{"formula": "gas-phase reaction P(NH2)3 → P(NH2)2 + NH2", "xc": "ωB97M-V//PBE0-D3(BJ)", "remark": "not checked against measurements", "bond dissociation enthalpy at 298 K [kJ mol⁻¹]": 349.9, "ΔGr at 298 K and 1 bar [kJ mol⁻¹]": 298, "ΔGr at 500 K and 1 bar [kJ mol⁻¹]": 263, "ΔGr at 700 K and 1 bar [kJ mol⁻¹]": 229}
{"formula": "Al–Si co-doped polar o-phase HfO2 (Pca2_1) with Al on 6.25% and Si on 3.12% of cation sites, compensated by vacancies on 1.56% of O sites", "case": "stress-free, one quasi-random Hf29Al2SiO63 cell", "xc": "r2SCAN+rVV10", "average volume per cation [Å³]": 32.65, "mean polar shift of the anions from ideal fluorite positions [Å]": 0.203}